First-principles data

## H at the Σ13 (431)[-111] symmetric tilt grain boundary in fcc Cu, 1.02 solute atoms per nm²
DFT-PBEsol results
remark: the same calculation in r2SCAN missed its lab check
strongest-binding-site segregation energy, relative to the most stable site in bulk Cu (negative if bound): -0.18 eV